Crystal, Symmetry, System, experimental value, Method, Remark, Surface energy σ [J/m^2]
Al2GeSiO7(010) surface, Cm, 3.9-Å-thick slab, -, rigid-ion Morse (force field), -, 2.70
Al, Fm-3m, "(311) surface, 10.9 Å film", Al (Fm-3m): mean surface energy = 0.98 J/m², PET-OMAD-S (machine-learned potential), -, 1.11
CaKCO3F(11-20) surface, P-6m2, 5.2-Å-thick slab, -, DFT (LDA), doubtful: it includes the strain energy of another functional's geometry, 0.55
Zr2CO, R-3m, "(10-10) surface, 3.8 Å film", -, DFT-PBE, -, 2.21
EuO, Fm-3m, "(110) surface, 3.5 Å film", -, DFT-PBEsol, -, 0.91
wurtzite HgS(10-10) surface, P6_3mc, 10.8-Å-thick slab, -, r2SCAN+D4, doubtful: it includes the strain energy of another functional's geometry, 0.29
Sn4Cu3Au(10-10) surface, P-3m1, 7.2-Å-thick slab, -, DFT-PBEsol, -, 0.91
Be2CaGe2(100) surface, P4/nmm, 4.0-Å-thick slab, -, PBE+D3(BJ), doubtful: it includes the strain energy of another functional's geometry, 1.21
Al5P3As2(100) surface, Imm2, 4.0-Å-thick slab, -, vdW-DF-cx, doubtful: it includes the strain energy of another functional's geometry, 0.86
B2 RuTi(110) surface, Pm-3m, 10.9-Å-thick slab, -, DFT-PBE, -, 2.58
tetragonal WO3(100) surface, P4/ncc, 10.5-Å-thick slab, -, PET-MAD-S 1.6 (machine-learned potential), -, 0.86
B1 KF(001) surface, -, 15.9-Å-thick slab, -, DFT (LDA), doubtful: it includes the strain energy of another functional's geometry, 0.29
MgCaH4(100) surface, P2_1/m, 5.8-Å-thick slab, -, MACE-MPA-0 (machine-learned potential), -, 0.85
PbSnS2(110) surface, P4/mmm, 11.7-Å-thick slab, -, DFT-PBEsol, -, 0.17
w-BN, P63mc, "(11-20) surface, 7.6 Å film", -, SevenNet-0 (machine-learned potential), -, 2.35
alpha-cristobalite SiO2(100) surface, P4_12_12, 5.0-Å-thick slab, SiO2 (phase not stated): mean surface energy = 0.287 J/m² (surface free energy in vacuo), non-SCC DFTB (tight binding), -, 0.88
Ru2LaP2(101) surface, I4/mmm, 11.3-Å-thick slab, -, PET-MAD-S 1.6 (machine-learned potential), -, 1.65
CdZnSeTe, P3m1, "(11-20) surface, 4.3 Å film", -, MACE-MPA-0 (machine-learned potential), -, 0.18
Mo2W3Nb2(100) surface, C2/m, 9.9-Å-thick slab, -, MACE-MPA-0 (machine-learned potential), -, 2.94
Nb2CN, R-3m, "(11-20) surface, 9.4 Å film", -, DFT-PBE, doubtful: it includes the strain energy of another functional's geometry, 2.59
NbP(110) surface, I4_1md, 3.5-Å-thick slab, -, LAK, doubtful: it includes the strain energy of another functional's geometry, 1.92
Ag, Fm-3m, "(001) surface, 10.1 Å film", Ag (Fm-3m): mean surface energy = 1.14 J/m² (crystal-vapor), EAM (force field), -, 0.94
PtSb2(10-10) surface, P-3m1, 13.8-Å-thick slab, -, DFT-r2SCAN, doubtful: it includes the strain energy of another functional's geometry, 0.64
Mn(111) surface, Fm-3m, 10.1-Å-thick slab, -, revPBE, doubtful: it includes the strain energy of another functional's geometry, 2.47